First-principles data

formula; symmetry; case; method; remark; result
Ti3NbC2N2; P4mm; -; SCAN; -; density of electronic states g(E) within roughly 0.2 eV on either side of the Fermi level 0.366 states/eV per atom
CuP; Cmcm, orthorhombic; -; hybrid DFT (HSE06); doubtful; "density of electronic states g(E) within roughly 0.2 eV on either side of the Fermi level 0.281 states/eV per atom; mean carrier speed at the Fermi energy 8.961 10⁵ m/s"
AsLaOTa; P4/nmm, tetragonal; -; DFT (PBEsol); -; "density of electronic states g(E) within roughly 0.2 eV on either side of the Fermi level 0.461 states/eV per atom; Voigt–Reuss–Hill shear modulus 44.06 GPa; Hill-averaged Young's modulus 116.1 GPa; second-order elastic constant C11 157.2 GPa; second-order elastic constant C12 131.9 GPa; second-order elastic constant C13 66.15 GPa"
AuIn; P63/mmc, hexagonal; -; DFT (r2SCAN); -; "density of electronic states g(E) within roughly 0.2 eV on either side of the Fermi level 0.402 states/eV per atom; mean carrier speed at the Fermi energy 10.80 10⁵ m/s; direction-averaged Drude plasma frequency 7.906 eV; intraband plasma energy for polarisation parallel to the basal plane 8.091 eV; intraband plasma frequency ωp (E ∥ c) 7.521 eV; directionally averaged resistivity–mean free path product 9.408 10⁻¹⁶ Ω m²"
Mg4NiRh; Cmmm, orthorhombic; biaxial ε∥ = -2%, (010) plane; DFT (r2SCAN); -; "density of electronic states g(E) within roughly 0.2 eV on either side of the Fermi level 0.354 states/eV per atom; energy relative to the unstrained structure 5.523 meV atom⁻¹; average in-plane stress (tensile positive) -2.736 GPa"
Hf3InZn2; P4/mmm, tetragonal; -; r²SCAN-L; -; density of electronic states g(E) within roughly 0.2 eV on either side of the Fermi level 0.781 states/eV per atom
GeSiTa2Ti2; P4mm, tetragonal; [110], [001] shear strain component = +0.75%; hybrid DFT (HSE06); -; "density of electronic states g(E) within roughly 0.2 eV on either side of the Fermi level 0.410 states/eV per atom; energy relative to the unstrained structure 0.032 meV atom⁻¹; shear stress 0.317 GPa"
C15 Co2Nb; Fd-3m, cubic; under uniaxial strain of +1% in the [111] direction; r²SCAN-L; -; "density of electronic states g(E) within roughly 0.2 eV on either side of the Fermi level 1.606 states/eV per atom; energy relative to the unstrained structure 1.154 meV atom⁻¹; uniaxial stress (+ tensile, − compressive) 3.320 GPa"